Boltzmann equation in r2SCAN+rVV10 run on orthorhombic HfGeTe4 (Cmc21) finished: share of the lattice thermal conductivity that is tunnelling between modes at 300 K by the Boltzmann equation in r2SCAN = 1.00 %, ratio of the lattice thermal conductivity in r2SCAN with dispersion forces at 300 K in the best direction to that in the worst = 6.66, lattice thermal conductivity in its worst direction at 300 K by the Boltzmann equation in r2SCAN = 0.96 W/(m K), mean width of the phonons, as a share of their frequency, in r2SCAN with dispersion forces at 300 K = 1.2 %, mean lattice thermal conductivity at 300 K by the Boltzmann equation in r2SCAN = 3.27 W/(m K)
Boltzmann equation in r2SCAN run on orthorhombic Ga2SiO4F2 (Pnma) finished: share of the lattice thermal conductivity that is tunnelling between modes at 300 K by the Boltzmann equation in r2SCAN = 3.91 %, ratio of the best direction's lattice thermal conductivity to the worst's at 300 K by the Boltzmann equation in r2SCAN = 1.14, lattice thermal conductivity in its worst direction at 300 K by the Boltzmann equation in r2SCAN = 11.44 W/(m K), mean width of the phonons, as a share of their frequency, at 300 K by the Boltzmann equation in r2SCAN = 1.32 %, mean lattice thermal conductivity in r2SCAN at 300 K = 12.23 W/(m K)
Boltzmann equation in r2SCAN+rVV10 run on orthorhombic ZrZnCs2Se4 (Fddd) finished: share of the lattice thermal conductivity that is tunnelling between modes at 300 K by the Boltzmann equation in r2SCAN = 15.86 %, ratio of the best direction's lattice thermal conductivity to the worst's at 300 K by the Boltzmann equation in r2SCAN = 5.28, lattice thermal conductivity in its worst direction at 300 K by the Boltzmann equation in r2SCAN = 0.26 W/(m K), mean width of the phonons, as a share of their frequency, at 300 K by the Boltzmann equation in r2SCAN = 3.37 %, mean lattice thermal conductivity in r2SCAN with dispersion forces at 300 K = 0.693 W/(m K)
Boltzmann equation in r2SCAN run on orthorhombic AgK2P (Cmcm) finished: share of the lattice thermal conductivity that is tunnelling between modes at 300 K by the Boltzmann equation in r2SCAN = 7.46 %, ratio of the best direction's lattice thermal conductivity to the worst's at 300 K by the Boltzmann equation in r2SCAN = 1.40, lattice thermal conductivity in its worst direction at 300 K by the Boltzmann equation in r2SCAN = 1.46 W/(m K), mean width of the phonons, as a share of their frequency, at 300 K by the Boltzmann equation in r2SCAN = 2.95 %, mean lattice thermal conductivity in r2SCAN at 300 K = 1.69 W/(m K)
Boltzmann equation in r2SCAN run on orthorhombic Gd4NaS5 (Immm) finished: share of the lattice thermal conductivity that is tunnelling between modes at 300 K by the Boltzmann equation in r2SCAN = 0.00 %, mean width of the phonons, as a share of their frequency, in r2SCAN at 300 K = 0.6 %
Boltzmann equation in r2SCAN run on dolomite-type SrSnB2O6 finished: share of the lattice thermal conductivity that is tunnelling between modes at 300 K by the Boltzmann equation in r2SCAN = 3.07 %, ratio of the best direction's lattice thermal conductivity to the worst's at 300 K by the Boltzmann equation in r2SCAN = 1.68, lattice thermal conductivity in r2SCAN at 300 K in the worst direction = 5.23 W/(m K), mean width of the phonons, as a share of their frequency, at 300 K by the Boltzmann equation in r2SCAN = 1.41 %, mean lattice thermal conductivity at 300 K by the Boltzmann equation in r2SCAN = 7.60 W/(m K)
Boltzmann equation in r2SCAN run on monoclinic Li5CuP2O8 (Pm) finished: share of the lattice thermal conductivity that is tunnelling between modes at 300 K by the Boltzmann equation in r2SCAN = 15.47 %, ratio of the best direction's lattice thermal conductivity to the worst's at 300 K by the Boltzmann equation in r2SCAN = 1.34, lattice thermal conductivity in its worst direction at 300 K by the Boltzmann equation in r2SCAN = 2.76 W/(m K), mean width of the phonons, as a share of their frequency, at 300 K by the Boltzmann equation in r2SCAN = 3.24 %, mean lattice thermal conductivity in r2SCAN at 300 K = 3.21 W/(m K)
Boltzmann equation in r2SCAN run on rhombohedral In2Zn3Te6 (R3) finished: share of the lattice thermal conductivity that is tunnelling between modes at 300 K by the Boltzmann equation in r2SCAN = 2.32 %, ratio of the best direction's lattice thermal conductivity to the worst's at 300 K by the Boltzmann equation in r2SCAN = 1.01, lattice thermal conductivity in its worst direction at 300 K by the Boltzmann equation in r2SCAN = 3.02 W/(m K), mean width of the phonons, as a share of their frequency, at 300 K by the Boltzmann equation in r2SCAN = 1.52 %, mean lattice thermal conductivity in r2SCAN at 300 K = 3.03 W/(m K)
Boltzmann equation in r2SCAN run on BaSm2O4 (Pnma) finished: share of the lattice thermal conductivity that is tunnelling between modes at 300 K by the Boltzmann equation in r2SCAN = 10.82 %, ratio of the best direction's lattice thermal conductivity to the worst's at 300 K by the Boltzmann equation in r2SCAN = 2.39, lattice thermal conductivity in r2SCAN at 300 K in the worst direction = 2.61 W/(m K), mean width of the phonons, as a share of their frequency, at 300 K by the Boltzmann equation in r2SCAN = 2.89 %, mean lattice thermal conductivity at 300 K by the Boltzmann equation in r2SCAN = 3.92 W/(m K)
Boltzmann equation in r2SCAN run on monoclinic HgCu2GeSeS3 (Cm) finished: share of the lattice thermal conductivity that is tunnelling between modes at 300 K by the Boltzmann equation in r2SCAN = 6.85 %, ratio of the lattice thermal conductivity in r2SCAN at 300 K in the best direction to that in the worst = 1.77, lattice thermal conductivity in r2SCAN at 300 K in the worst direction = 1.06 W/(m K), mean width of the phonons, as a share of their frequency, in r2SCAN at 300 K = 3.7 %, mean lattice thermal conductivity at 300 K by the Boltzmann equation in r2SCAN = 1.54 W/(m K)
Boltzmann equation in r2SCAN run on orthorhombic GdCa3Te4 (Pmmm) finished: share of the lattice thermal conductivity that is tunnelling between modes at 300 K by the Boltzmann equation in r2SCAN = 1.34 %, mean width of the phonons, as a share of their frequency, in r2SCAN at 300 K = 1.2 %
Boltzmann equation in r2SCAN+rVV10 run on CdIn2GeN4 (I-42m) finished: share of the lattice thermal conductivity that is tunnelling between modes at 300 K by the Boltzmann equation in r2SCAN = 0.33 %, ratio of the best direction's lattice thermal conductivity to the worst's at 300 K by the Boltzmann equation in r2SCAN = 1.13, lattice thermal conductivity in its worst direction at 300 K by the Boltzmann equation in r2SCAN = 33.64 W/(m K), mean width of the phonons, as a share of their frequency, at 300 K by the Boltzmann equation in r2SCAN = 0.51 %, mean lattice thermal conductivity at 300 K by the Boltzmann equation in r2SCAN = 36.54 W/(m K)
Boltzmann equation in r2SCAN+rVV10 run on monoclinic RuAsP (P2/m) finished: share of the lattice thermal conductivity that is tunnelling between modes at 300 K by the Boltzmann equation in r2SCAN = 0.00 %, ratio of the best direction's lattice thermal conductivity to the worst's at 300 K by the Boltzmann equation in r2SCAN = 1.69, lattice thermal conductivity in its worst direction at 300 K by the Boltzmann equation in r2SCAN = 21.75 W/(m K), mean width of the phonons, as a share of their frequency, at 300 K by the Boltzmann equation in r2SCAN = 0.40 %, mean lattice thermal conductivity in r2SCAN with dispersion forces at 300 K = 29.91 W/(m K)
Boltzmann equation in r2SCAN run on rhombohedral WIn6O12 (R-3) finished: share of the lattice thermal conductivity that is tunnelling between modes at 300 K by the Boltzmann equation in r2SCAN = 19.08 %, ratio of the best direction's lattice thermal conductivity to the worst's at 300 K by the Boltzmann equation in r2SCAN = 1.26, lattice thermal conductivity in its worst direction at 300 K by the Boltzmann equation in r2SCAN = 3.23 W/(m K), mean width of the phonons, as a share of their frequency, at 300 K by the Boltzmann equation in r2SCAN = 3.95 %, mean lattice thermal conductivity in r2SCAN at 300 K = 3.51 W/(m K)
Boltzmann equation in r2SCAN run on trigonal barium manganese arsenide (P-3m1) finished: share of the lattice thermal conductivity that is tunnelling between modes at 300 K by the Boltzmann equation in r2SCAN = 0.86 %, mean width of the phonons, as a share of their frequency, at 300 K by the Boltzmann equation in r2SCAN = 1.07 %
Boltzmann equation in r2SCAN run on monoclinic ZrSi2O6 (C2/c) finished: share of the lattice thermal conductivity that is tunnelling between modes at 300 K by the Boltzmann equation in r2SCAN = 3.67 %, ratio of the best direction's lattice thermal conductivity to the worst's at 300 K by the Boltzmann equation in r2SCAN = 1.61, lattice thermal conductivity in its worst direction at 300 K by the Boltzmann equation in r2SCAN = 7.51 W/(m K), mean width of the phonons, as a share of their frequency, at 300 K by the Boltzmann equation in r2SCAN = 1.19 %, mean lattice thermal conductivity in r2SCAN at 300 K = 9.2 W/(m K)
Boltzmann equation in r2SCAN run on monoclinic PtAgO2 (P2/m) finished: share of the lattice thermal conductivity that is tunnelling between modes at 300 K by the Boltzmann equation in r2SCAN = 1.44 %, ratio of the lattice thermal conductivity in r2SCAN at 300 K in the best direction to that in the worst = 6.38, lattice thermal conductivity in r2SCAN at 300 K in the worst direction = 2.90 W/(m K), mean width of the phonons, as a share of their frequency, in r2SCAN at 300 K = 3.6 %, mean lattice thermal conductivity at 300 K by the Boltzmann equation in r2SCAN = 9.41 W/(m K)
Boltzmann equation in r2SCAN+rVV10 run on Ga2AlTe3 (C2/m) (remark: relaxed again to an a axis 6% shorter than its try's) finished: share of the lattice thermal conductivity that is tunnelling between modes at 300 K by the Boltzmann equation in r2SCAN = 0.87 %, ratio of the best direction's lattice thermal conductivity to the worst's at 300 K by the Boltzmann equation in r2SCAN = 10.63, lattice thermal conductivity in its worst direction at 300 K by the Boltzmann equation in r2SCAN = 0.98 W/(m K), mean width of the phonons, as a share of their frequency, at 300 K by the Boltzmann equation in r2SCAN = 0.86 %
Boltzmann equation in r2SCAN run on monoclinic Ga2Cu2TeS3 (C2) finished: share of the lattice thermal conductivity that is tunnelling between modes at 300 K by the Boltzmann equation in r2SCAN = 1.48 %, ratio of the best direction's lattice thermal conductivity to the worst's at 300 K by the Boltzmann equation in r2SCAN = 1.24, lattice thermal conductivity in its worst direction at 300 K by the Boltzmann equation in r2SCAN = 6.90 W/(m K), mean width of the phonons, as a share of their frequency, at 300 K by the Boltzmann equation in r2SCAN = 2.68 %, mean lattice thermal conductivity at 300 K by the Boltzmann equation in r2SCAN = 7.87 W/(m K)
Boltzmann equation in r2SCAN run on InSiO3 (P-31m) finished: share of the lattice thermal conductivity that is tunnelling between modes at 300 K by the Boltzmann equation in r2SCAN = 1.38 %, ratio of the best direction's lattice thermal conductivity to the worst's at 300 K by the Boltzmann equation in r2SCAN = 1.52, lattice thermal conductivity in r2SCAN at 300 K in the worst direction = 19.1 W/(m K), mean width of the phonons, as a share of their frequency, at 300 K by the Boltzmann equation in r2SCAN = 0.89 %, mean lattice thermal conductivity at 300 K by the Boltzmann equation in r2SCAN = 25.63 W/(m K)
Boltzmann equation in r2SCAN+rVV10 run on chalcopyrite copper aluminum ditelluride finished: share of the lattice thermal conductivity that is tunnelling between modes at 300 K by the Boltzmann equation in r2SCAN = 1.00 %, ratio of the best direction's lattice thermal conductivity to the worst's at 300 K by the Boltzmann equation in r2SCAN = 1.03, lattice thermal conductivity in its worst direction at 300 K by the Boltzmann equation in r2SCAN = 10.71 W/(m K), mean width of the phonons, as a share of their frequency, at 300 K by the Boltzmann equation in r2SCAN = 0.95 %, mean lattice thermal conductivity at 300 K by the Boltzmann equation in r2SCAN = 10.94 W/(m K) [experiment: thermal conductivity = 0.032 W/(cm K) (chalcopyrite)]
Boltzmann equation in r2SCAN+rVV10 run on monoclinic SnHgS3 (P21/m) finished: share of the lattice thermal conductivity that is tunnelling between modes at 300 K by the Boltzmann equation in r2SCAN = 9.93 %, mean width of the phonons, as a share of their frequency, in r2SCAN at 300 K = 3.6 %
Boltzmann equation in r2SCAN+rVV10 run on chalcopyrite BeSnAs2 (I-42d) finished: share of the lattice thermal conductivity that is tunnelling between modes at 300 K by the Boltzmann equation in r2SCAN = 0.43 %, ratio of the best direction's lattice thermal conductivity to the worst's at 300 K by the Boltzmann equation in r2SCAN = 1.16, lattice thermal conductivity in its worst direction at 300 K by the Boltzmann equation in r2SCAN = 22.74 W/(m K), mean width of the phonons, as a share of their frequency, at 300 K by the Boltzmann equation in r2SCAN = 0.28 %, mean lattice thermal conductivity in r2SCAN with dispersion forces at 300 K = 25.1 W/(m K)
Boltzmann equation in r2SCAN run on corundum-type Ta2Mg4O9 finished: share of the lattice thermal conductivity that is tunnelling between modes at 300 K by the Boltzmann equation in r2SCAN = 6.70 %, ratio of the best direction's lattice thermal conductivity to the worst's at 300 K by the Boltzmann equation in r2SCAN = 1.13, lattice thermal conductivity in its worst direction at 300 K by the Boltzmann equation in r2SCAN = 7.50 W/(m K), mean width of the phonons, as a share of their frequency, at 300 K by the Boltzmann equation in r2SCAN = 1.62 %, mean lattice thermal conductivity in r2SCAN at 300 K = 7.83 W/(m K)